Calculated properties

rev-vdW-DF2 predicts that CH3CHCH(ads) on TiN(100) with N/Ti termination has a shortest bond from adsorbate C to surface Ti of 2.16 Å, a longest C-H bond length within the adsorbate of 1.11 Å and a longest C-C bond length within the adsorbate of 1.51 Å.